MgPt7Si2 in I4/mmm was studied in r²SCAN, where its dNN(Pt–Si) equals 2.42 angstrom and its dNN(Mg–Pt) equals 2.81 angstrom.
Within r²SCAN, MgMn₄S₈ in F4̄3m is found to have a dNN(Mn–S) of 2.37 angstrom and a dNN(Mg–S) of 2.39 angstrom.
Within r²SCAN, K₂HoWO₄(PO₄) in Ibca is found to have a dNN(P–O) of 1.53 angstrom, a dNN(W–O) of 1.77 angstrom, a dNN(Ho–O) of 2.26 angstrom and a dNN(K–O) of 2.68 angstrom.
Within r²SCAN, Ta₂Ge in I4/mcm is found to have a closest Ge–Ge contact distance of 2.62 angstrom and a dNN(Ta–Ge) of 2.67 angstrom.
La₃Ag₂ in P4/mmm was studied in r²SCAN, where its dNN(La–Ag) equals 3.29 angstrom and its closest La–La contact distance equals 3.78 angstrom.
CrFeAs₄ in P2/m was studied in r²SCAN, where its dNN(Fe–As) equals 2.39 angstrom and its dNN(Cr–As) equals 2.49 angstrom.
Within r²SCAN+rVV10, AsP₂ in C2/m is found to have a closest P–P contact distance of 2.21 angstrom and a dNN(As–P) of 2.35 angstrom.
Within r²SCAN, W₃CoB₃ in Cmcm is found to have a closest B–B contact distance of 1.90 angstrom, a dNN(Co–B) of 2.05 angstrom and a dNN(W–B) of 2.31 angstrom.